Simulation summary

1. gamma-O$_2$Te (No. 19), substitutional arsenic impurity at the oxygen site (As$_{O}$) (next to 1 Te), site fraction 1/16: r²SCAN+D3(BJ) net μ$_{spin}$ per cell 1 μ_B, maximum local spin moment 0.505 μ_B
2. monoclinic AgAs$_3$Sn$_2$ (No. 9): LDA atomic volume 26.5 Å³ per atom
3. Ti5Ta (P-62m): EAM (force field) (remark: doubtful: the cell is unstable against strain in DFT) elastic constant C$_{44}$ 32.57 GPa, ν (Hill average) 0.369, longitudinal wave speed c$_L$ in a polycrystal 4.804 km s⁻¹, shear sound speed (polycrystalline) 2.188 km s⁻¹, Debye temperature Θ$_D$ from the average sound velocity 281.3 K
4. monoclinic ordered Cd$_{0.8}$Zn$_{0.2}$S$_{0.6}$Se$_{0.4}$(010) surface (No. 8), 6.2 Å thick: PBEsol surface formation energy 0.41 J m-2
5. tetragonal Hg$_2$SiTe$_4$(101) surface (No. 121), 5.6 Å thick: HSE06 surface formation energy 0.09 J m-2
6. Lu2Hf4C3N3 (P2/m): r2SCAN DOS within ~0.4 eV of E$_F$ 0.145 states/eV per atom
7. cubic InLiPdZr (No. 216), neutral zirconium-on-palladium antisite defect (Zr$_{Pd}$), 32-atom host supercell: HSE12 (remark: doubtful: the moment doesn't fit the electron count, so bands are partly filled on this k-mesh) computed gap between the highest occupied and lowest unoccupied levels 0.000 eV, net μ$_{spin}$ per cell 3.25 μ_B, maximum local spin moment 0.901 μ_B
8. monoclinic ordered Sc$_{0.375}$In$_{0.375}$Ga$_{0.25}$N (No. 12), neutral vacancy on the nitrogen sublattice (V$_{N}$) (site 1 of 5), 48-atom supercell, elemental reference states: MACE-MPA-0 (machine-learned potential) defect formation enthalpy ΔH$_f$ 1.43 eV
9. IrNi4, (100) film, about 8 Å thick ({310} on the underlying cubic axes), with Fe for the outermost Ni: HISS computed E$_{gap}$ 0.00 eV
10. PuRu (Pm-3m), (110) surface, 11.7 Å film: r2SCAN (remark: doubtful: it includes the strain energy of another functional's geometry) surface formation energy 1.28 J m-2
11. Ta3SiGe5 (C2): r2SCAN density 10.94 g/cc, avg. NN distance r$_{NN}$ 2.628 Å, a-axis length 4.941 Å, cell length b 8.553 Å, lattice parameter c 6.711 Å, lattice angle β of the conventional cell 90.08 deg
12. rhombohedral BaCu$_2$Rh (No. 160), neutral vacancy on the rhodium sublattice (V$_{Rh}$), 32-atom supercell, elemental reference states: PET-OMAD-S (machine-learned potential) defect formation enthalpy ΔH$_f$ 0.72 eV
13. orthorhombic ordered Ba$_{0.75}$Ca$_{0.25}$Te (No. 65): PBEsol+D3(BJ) (remark: doubtful: it includes the strain energy of another functional's geometry) heat of formation -1.69 eV per atom
14. monoclinic In$_2$S$_2$Se(001) surface (No. 15), 11.9 Å thick: PBEsol IP 6.42 eV
15. monoclinic As$_3$In$_4$N (No. 4), substitutional aluminum impurity at the indium site (Al$_{In}$) (site 2 of 4), site fraction 1/16: r²SCAN+SOC (remark: doubtful: it includes the strain energy of another functional's geometry) energy of substitution -0.65 eV
16. BaIrF6 (R-3m), La substituting for Ba, 1 in 8: PET-OMat-S (machine-learned potential) energy of substitution -1.52 eV
17. orthorhombic Ru$_5$V$_3$ (No. 55): r2SCAN atomic volume 13.5 Å³ per atom
18. trigonal AlAs$_3$GaIn(11$\bar{2}$0) surface (No. 156), 8.2 Å thick: PET-MAD-S 1.6 (machine-learned potential) surface formation energy 0.64 J m-2
19. Ni$_2$SbZr$_2$, film with its surfaces parallel to the (100) planes, thickness: approx. 10 Å, indexing: ordered cell: rMS-RPBEl E$_{vac}$ − E$_F$ 3.36 eV
20. rhombohedral CoPd(10$\bar{1}$1) surface (No. 166), 9.1 Å thick: r2SCAN net spin moment 1.13 μB/atom
21. PtS$_2$Se$_2$Sn, isolated sheet: HISS+SOC (remark: doubtful: the step to a band edge, which was taken from another method's bands, may not hold here) computed width of the largest electronic gap close to E$_F$ 1.829 eV, computed gap between the highest occupied and lowest unoccupied levels 1.829 eV
22. monoclinic AcBiCsKTe$_4$ (No. 10): SCAN heat of formation -1.12 eV per atom
23. tetragonal AgGeNiSr(100) surface (No. 129), 5.9 Å thick: PBEsol surface formation energy 0.80 J m-2
24. trigonal N$_4$Nb$_2$WZr (No. 156): r²SCAN+SOC DOS within ~0.2 eV of E$_F$ 0.381 states/eV per atom
25. orthorhombic NbPdSi (No. 62), substitutional silver impurity at the palladium site (Ag$_{Pd}$), site fraction 1/8: r²SCAN+SOC DOS within ~0.4 eV of E$_F$ 0.509 states/eV per atom
26. monoclinic Cd$_3$Pb$_4$SeTe$_6$ (No. 12): r2SCAN (remark: doubtful: it includes the strain energy of another functional's geometry) heat of formation -0.47 eV per atom
27. orthorhombic BaCa$_2$F$_{18}$Ti$_3$ (No. 71): PET-MAD-S 1.6 (machine-learned potential) highest phonon frequency at q = 0 for the cell used in the calculation 675.8 cm-1
28. orthorhombic O$_3$ScV (No. 62), neutral interstitial fluorine atom (F$_{i}$), 40-atom host supercell: HSE06 computed gap between the highest occupied and lowest unoccupied levels 0.722 eV, net μ$_{spin}$ per cell 15 μ_B, maximum local spin moment 1.672 μ_B
29. trigonal C$_3$Hf$_2$Mo$_2$Si (No. 156): HISS DOS within ~0.4 eV of E$_F$ 0.299 states/eV per atom
30. hexagonal NiS$_6$Ta$_3$ (No. 182): r2SCAN a-axis length 5.770 Å, lattice parameter c 12.01 Å; vs observed: a = 5.737, c = 11.942 Å (ordered 2s-NbS2 superstructure, X-ray powder diffraction)
31. InGa3Al2As6 (C2), (100) surface, 18.2 Å film: HSE06 surface formation energy 0.73 J m-2
32. tetragonal Mg$_2$Rh$_2$Zn(101) surface (No. 127), 13.2 Å thick: r2SCAN surface formation energy 1.67 J m-2